{"compound": "chlorinated m-HfO2(-111) with 2.3 terminal Cl and 6.9 bridging Cl per nm²", "system": "recoil ejection of Cl from the surface, 9.236 eV recoil of the topmost Cl atom (1 Cl-Hf bond to the surface) at 50° to the outward normal, random open azimuth, 1.31 nm² supercell, 0 K, one trajectory", "method": "r2SCAN molecular dynamics", "kinetic energy of the Cl along the normal (at 11.64 fs) [eV]": 3.16, "kinetic energy of the Cl along the normal (at 25.7 fs) [eV]": 2.38, "kinetic energy of the Cl along the normal (at 39.38 fs) [eV]": 1.93, "kinetic energy of the Cl along the normal (at 55.43 fs) [eV]": 1.56, "kinetic energy of the Cl along the normal (at 73.83 fs) [eV]": 1.25, "kinetic energy of the Cl along the normal (at 94.5 fs) [eV]": 1.07}